{"compound": "YZrFeAl3", "space_group": "R3m, No. 160", "method": "PBEsol+SOC", "net magnetic moment μ [μ_B/atom]": 0.25}
{"compound": "Sc3Se2Te2", "space_group": "C2/m, No. 12", "method": "DFT (PBEsol)", "compression modulus [GPa]": 50}